First-principles data

monoclinic strontium gadolinium tungsten oxide Sr₂GdWO₆ in C2/m; r²SCAN+U; magnitude of the Gd spin magnetic moment with spin-orbit coupling: 6.80 Bohr magnetons; magnitude of the W spin magnetic moment with spin-orbit coupling: 0.42 Bohr magnetons
Li3Ce2PaS6 in C2/m; r2SCAN meta-GGA; magnitude of the Ce spin magnetic moment with spin-orbit coupling: 1.09 Bohr magnetons; magnitude of the Pa spin magnetic moment with spin-orbit coupling: 0.95 Bohr magnetons; total m_s (with SOC): 3.79 μB per formula unit
trigonal Ce₂Cs₂TeS₃ in P3m1; r²SCAN+rVV10; magnitude of the Ce spin magnetic moment with spin-orbit coupling: 0.98 Bohr magnetons; total m_s (with SOC): 1.97 μB per formula unit
monoclinic thallium niobium chloride Tl₅Nb₂Cl₁₂ in C2/m; r²SCAN+rVV10; magnitude of the Nb spin magnetic moment with spin-orbit coupling: 0.26 Bohr magnetons
trigonal GaEuTeO₆ in P312; r2SCAN meta-GGA; magnitude of the Eu spin magnetic moment with spin-orbit coupling: 5.94 Bohr magnetons; total m_s (with SOC): 5.98 μB per formula unit
monoclinic potassium silver bismuth chloride KAgBiCl₆ in C2; r²SCAN+rVV10; magnitude of the Ag spin magnetic moment with spin-orbit coupling: 0.40 Bohr magnetons
orthorhombic uranium arsenide UAs₂ in Pnma; r2SCAN meta-GGA; magnitude of the U spin magnetic moment with spin-orbit coupling: 1.87 Bohr magnetons; total m_s (with SOC): 1.92 μB per formula unit
trigonal NpKGeBr₆ in P3̄1c; r²SCAN+U; magnitude of the Np spin magnetic moment with spin-orbit coupling: 3.65 Bohr magnetons; total m_s (with SOC): 3.88 μB per formula unit
rhombohedral thallium manganese tin chloride Tl₂MnSnCl₆ in R3̄; r²SCAN+U+rVV10; magnitude of the Mn spin magnetic moment with spin-orbit coupling: 4.46 Bohr magnetons
NaYUS4 in Imma; r²SCAN+rVV10; magnitude of the U spin magnetic moment with spin-orbit coupling: 1.81 Bohr magnetons
rhombohedral lithium americium selenide LiAmSe₂ in R3̄m; r2SCAN meta-GGA; magnitude of the Am spin magnetic moment with spin-orbit coupling: 5.79 Bohr magnetons; magnitude of the Se spin magnetic moment with spin-orbit coupling: 0.12 Bohr magnetons; total m_s (with SOC): 5.86 μB per formula unit
Cu2Ti3W(PO4)6 in P1; r²SCAN+U; magnitude of the W spin magnetic moment with spin-orbit coupling: 0.91 Bohr magnetons; total m_s (with SOC): 1.96 μB per formula unit
orthorhombic MoRb₂I₅Br in Fmm2; r²SCAN+U+rVV10; magnitude of the Mo spin magnetic moment with spin-orbit coupling: 2.17 Bohr magnetons
Fe6Rh5Ir in Immm; r2SCAN meta-GGA; magnitude of the Fe spin magnetic moment with spin-orbit coupling: 3.42 Bohr magnetons; magnitude of the Rh spin magnetic moment with spin-orbit coupling: 1.11 Bohr magnetons; magnitude of the Ir spin magnetic moment with spin-orbit coupling: 0.97 Bohr magnetons; total m_s (with SOC): 26.33 μB per formula unit
rhombohedral intermetallic Sc₂TaCo₉ in R3̄m; r2SCAN meta-GGA; magnitude of the Sc spin magnetic moment with spin-orbit coupling: 0.36 Bohr magnetons; magnitude of the Ta spin magnetic moment with spin-orbit coupling: 0.43 Bohr magnetons; total m_s (with SOC): 11.93 μB per formula unit
monoclinic rubidium silver uranium selenide Rb₃AgU₂Se₆ in C2/m; r²SCAN+rVV10; magnitude of the U spin magnetic moment with spin-orbit coupling: 1.90 Bohr magnetons; total m_s (with SOC): 3.77 μB per formula unit